DFT results

ordered Ga0.5Al0.5Sb0.5As0.5 in R3m, No. 160 was studied in HSE06+D3, where its calculated E_gap equals 0.3 eV.
LaO(O2) in Cmcm was studied in HSE06, where its calculated E_gap equals 1.4 eV.
CaSb4Te7 in P-3m1, No. 164 was studied in HSE06+D3, where its calculated E_gap equals 0.5 eV.
ordered Bi2In0.75Ga0.25NbO7 in P2/m, No. 10 was studied in HSE06, where its calculated E_gap equals 3.0 eV.